Calculated properties

Nb3Se3S in P63/m / r²SCAN / calculated band gap 0.00 eV
Hf3NiPd2Ga3 in P-6 / r²SCAN / states at the Fermi level per eV per atom of its element (Hf 5d) 0.32 / states at the Fermi level per eV per atom of its element (Ni 3d) 0.16 / states at the Fermi level per eV per atom of its element (Pd 4d) 0.078 / states at the Fermi level per eV per atom of its element (Ga 4s) 0.008 / states at the Fermi level per eV per atom of its element (Ga 4p) 0.11
C2H5IN6PbS in P21/c / r2SCAN+rVV10 shifted to the HSE06 gap / refractive index at long wavelengths 2.03 / electronic permittivity 4.12 / refractive index at 589 nm 2.11 / birefringence at long wavelengths 0.076 / birefringence at 589 nm 0.104 / Abbe number 17
CaSc4Sb5 in Immm / r2SCAN+rVV10 / absorption of a small sphere in water (400 to 700 nm) 14 μm²/μm³ / absorption of a small sphere in water (700 to 1350 nm) 6.8 μm²/μm³
Fe3Pa(BO3)4 in P1 / r2SCAN+U / net moment 0.15 μB/atom
Hf3PdPt12 in P4/mmm / r²SCAN / calculated band gap 0.00 eV
NH4FeBP2O8(OH) in P21/c / r2SCAN+U / largest spin moment within a sphere 4.04 μB / mean spin splitting in the top 1 eV of filled states 0.012 eV / mean spin splitting in the bottom 1 eV of empty states 0.001 eV / best other order less best altermagnet 0.3 meV per magnetic atom
CrTi3Sb2(PO4)6 in P1 / r2SCAN+U / bulk modulus 48 GPa
ZnBeTe2 in R3m / r2SCAN+rVV10 / distance to the next valence band 0.00 eV
La2Ir3PdSn4 in P-4m2 / r²SCAN / width of hyperbolic range 0.00 eV / mean interband ε2 from 800 to 2500 nm 38
AgAl in Pmmn / r²SCAN / interband ε2 (3 eV) 15 / interband ε2 (5 eV) 3.2
Ta2NbPt3 in Pmma / r²SCAN / electrons per atom (filled shells, Ta 5d) 4.0 / band centre from the Fermi level (filled shells, Ta 5d) -2.77 eV / electrons per atom (filled shells, Nb 4d) 4.3 / band centre from the Fermi level (filled shells, Nb 4d) -2.73 eV / electrons per atom (filled shells, Pt 5d) 8.8 / band centre from the Fermi level (filled shells, Pt 5d) -4.36 eV
hexagonal antiperovskite Ba3BiN / GW (G0W0@r2SCAN) / calculated least direct gap 1.42 eV / quasiparticle weight at valence top 0.74 / quasiparticle weight at conduction bottom 0.77 / calculated band gap with spin-orbit coupling 1.09 eV / calculated least direct gap with spin-orbit coupling 1.09 eV
Ra2CdNpO6 in Fm-3m / r2SCAN+U / electrons per atom (filled shells, O 2p) 4.9 / band centre from the valence band top (filled shells, O 2p) -2.04 eV
BiNiPuO6 in P-31c / r2SCAN+U / largest spin moment within a sphere 1.67 μB
C18H16N6 in P21/c / r2SCAN+rVV10 / energy of formation 0.02 eV/atom
Pr2OSe2 in P21/c / r²SCAN / bulk modulus 77 GPa
Sc3Rh4Bi in R-3m / r²SCAN (remark: metallic, and in good metals electrons carry most of the heat) / bulk over shear modulus 7.28 / longitudinal sound speed 4.26 km/s / transverse sound speed 1.45 km/s / mean sound speed 1.65 km/s / Debye temperature 191 K / minimum lattice thermal conductivity 0.60 W/(m K)
Mn22SiC6 in Fm-3m / r²SCAN / net moment 0.00 μB/atom
Ba4InPu3O12 in P-1 / r2SCAN+U / mean Bader charge (Ba) 1.59 e / mean Bader charge (In) 1.93 e / mean Bader charge (Pu) 2.45 e / mean Bader charge (O) -1.30 e
Ca8In2Ge in C2/m / r²SCAN / magnetisation 0.059 T / spin polarisation at Fermi level 62 %
CoFeTi4S8 in P-1 / r²SCAN / plasma frequency 2.07 eV / rms Fermi velocity 2.66 ×10⁵ m/s / resistivity times mean free path 33.1 ×10⁻¹⁶ Ω m² / lowest plasma frequency 1.59 eV / highest plasma frequency 2.37 eV / resistivity times mean free path along best axis 25.9 ×10⁻¹⁶ Ω m²
Se in C2221 / r2SCAN+SOC / r2SCAN gap with the coupling 1.41 eV; vs measured: Se (grey selenium): band gap = 1.8 eV (300 K)
MgRh2B in Pmma / r²SCAN / nearest neighbours (Rh–B) 2.06 Å / nearest neighbours (Mg–Rh) 2.74 Å